Simulation summary

Formula	Symmetry	Method	Remark	Magnetic moment [μB/atom]
Co2CuGe3	C2/m	r2SCAN meta-GGA	the magnetic order is undecided	0.14
ordered Cs1.5Rb0.5PbSn	Ibca, no. 73	r2SCAN+rVV10	-	0.00
BaHfO6W	Pnma, no. 62	r2SCAN meta-GGA	-	0.00
As2Mn2Tl3	I4/mmm, no. 139	r2SCAN meta-GGA	-	0.00
MnO5PbZr	Pbam, no. 55	r2SCAN+U+rVV10	-	0.00
BCoTi3	Pm-3m, no. 221	r2SCAN meta-GGA	-	0.37
TaTc3O12	Im-3m	r2SCAN meta-GGA	-	0.00
AlBiK	Immm, no. 71	r2SCAN meta-GGA	-	0.00
CMg	P2_1/m, no. 11	r2SCAN+rVV10	-	0.00
LiNbO3-type GeO3Zn	-	r2SCAN meta-GGA	-	0.00
CuNiRuZn3	Amm2, no. 38	r2SCAN meta-GGA	-	0.00
Fe2Mn5O8	P1, no. 1	r2SCAN+U	-	0.00
cubic O3SrV	-	r2SCAN+rVV10	the magnetic order is undecided	0.20
SrLa2MnO6	P21/c	r2SCAN+U	the magnetic order is undecided	0.30
MoNi2Si2	Ibam, no. 72	r2SCAN meta-GGA	-	0.00
BiSb	Pnma, no. 62	r2SCAN+D4	-	0.00
AgGaO5Si	P1, no. 1	r2SCAN meta-GGA	-	0.01
B2Hf5Ti2	P-6m2, no. 187	r2SCAN meta-GGA	-	0.00
YNiBO4	P-3m1	r2SCAN+U	-	0.00
GeSc2	Pmma, no. 51	r2SCAN meta-GGA	the magnetic order is undecided	0.04
Ge9Ta	Cmcm, no. 63	r2SCAN meta-GGA	-	0.00
CrF7V	P2_1/c, no. 14	r2SCAN+U+rVV10	-	0.00
AsCaMn	P4/nmm, no. 129	r2SCAN meta-GGA	the magnetic order is undecided	1.33
Mg2O6OsTl	C2, no. 5	HSE06 hybrid DFT	-	0.00